Computed values

Task: estimate the RPBE-D3//r2SCAN+rVV10 result for SiMeCl3 adsorbed on α-cristobalite SiO2(101) with 4.9 single silanols per nm² (molecular adsorbate, areal density 0.61 nm⁻²) (remark: the same calculation in r2SCAN+rVV10 missed its lab check).
Answer: E_ads (negative for stable adsorption) -0.44 eV

Task: estimate the LAK on r2SCAN geometries result for an In atom (bonded to 4 O; 2.21 Å from the defect) at an O vacancy (charge +2; the missing O was bonded to 1 In, 1 Ga and 1 Zn; nearest metals In at 2.2 Å, Zn at 2.2 Å, Ga at 2.8 Å, Zn at 3.1 Å and In at 3.5 Å) in low-density amorphous structure of InGaZnO4 at 5.24 grams per cubic centimetre (remark: such values missed their lab check, which had only other elements; a learned potential made the glass; includes a lasting rearrangement of the glass).
Answer: ¹¹⁵In quadrupolar coupling constant C_Q 252 MHz